First-principles data

AM05 predicts that Au substituting for Mo in A15 Mo3Sn (space group Pm-3n) (1 in 24) (remark: doubtful: it includes the strain energy of another functional's geometry) has a substitution energy of 1.74 eV.

DFT-r2SCAN gives ordered Sr2Mg0.5Zn0.5Sb2 (space group Cm) a formation energy of -1.06 eV/atom.

DFT-PBEsol gives the neutral point defect V_Ca in AlZn7Ca2 (space group P-4m2) (30-atom cell, from the pure elements) a formation energy of 3.14 eV.

r2SCAN-L predicts that the neutral point defect Ge_i in BaGeAs2O8 (space group C2/m) (36-atom cell, from the pure elements) (remark: doubtful: it includes the strain energy of another functional's geometry) has a formation energy of 1.18 eV.

DFT (LDA) gives the Al2In (11-20) surface (space group P-3m1) (6.0 Å film) a calculated band gap of 0.00 eV.

GW (G₀W₀@HSE06) gives TiO2 (space group P6_3/mmc) a calculated band gap of 6.40 eV. In the lab, TiO2 (TiO2(B)) shows a band gap of 3.0 eV (n-type).

DFT-PBEsol gives In substituting for Os in Cs2K2OsO4 (space group C2/m) (1 in 4) a substitution energy of 0.14 eV.

DFT-r2SCAN gives the (100) surface of CoNi3Cu2 (space group Pmn21) (4.9 Å film) a magnetic moment of 0.68 μB/atom.

MS1 predicts that the InLa3Mg2 (110) surface (space group P4/mmm) (8.3 Å film) has a work function of 3.22 eV.

DFT-PBEsol predicts that the MnB4 (010) surface (space group Pnnm) (10.7 Å film) has a surface energy of 4.22 J/m2.

HSE12 gives the neutral point defect Pt_i in Au2PtY (space group I-4m2) (36-atom cell) a density of states within about 0.4 eV of the Fermi level of 0.254 states/eV per atom.

MACE-MPA-0 (machine-learned potential) gives OsNaO3 (space group Pnma) a volume of 11.1 Å³/atom.

DFT-PBEsol gives the PbAgSeF (100) surface (space group P4/nmm) (6.1 Å film) a surface energy of 0.53 J/m2.

DFT-PBEsol gives the neutral point defect C_i in AlCu6Mg (space group P-6m2) (24-atom cell, from the pure elements) a formation energy of 2.41 eV.

DFT-r2SCAN predicts that BiV11Zr12C4 (space group R3m) has a lattice constant a of 8.699 Å and a lattice constant c of 21.33 Å.

HISS gives SrS3 (space group Aea2) a calculated smallest direct gap of 2.625 eV.